monoclinic Co2Rh3Pt2 in C2/m, #12 by r2SCAN+rVV10 => net magnetic moment μ 1.0 μ_B/atom
rhombohedral GeIrF6 in R-3, #148 by SevenNet-l3i5 (machine-learned potential) => formation energy from the elements -1.7 eV/atom
tetragonal ordered Hf0.5Ti0.5O2 in P-421m, #113, -0.8% biaxial strain in the (001) plane by MS2 => calculated energy band gap 2.7 eV [experimental value: Hf0.5Ti0.5O2 (orthorhombic, Pbcn): optical gap 3.42 eV (film, annealed, indirect allowed transition, XPS Hf:Ti 0.38:0.62, optical absorption)]
tetragonal Fe2RhCo2NiGa2 in P-4m2, #115 by HSE06 hybrid DFT => net magnetic moment μ 1.4 μ_B/atom
zinc-blende gallium antimonide, -2.4% biaxial strain in the (001) plane by DFT (PBEsol) => E_strained − E_unstrained 9.567 meV/atom, average in-plane stress (tensile positive) -2.066 GPa
ZrTaSe4 in P-3m1 by r2SCAN+D3(BJ) => formation energy from the elements -1.2 eV/atom
tetragonal HfCoGe2 in P4/nmm, #129 by DFT (PBEsol) => V/N 15 Å³/atom
BI3 in P63/m, at 8 GPa by rev-vdW-DF2 => bulk modulus B 48 GPa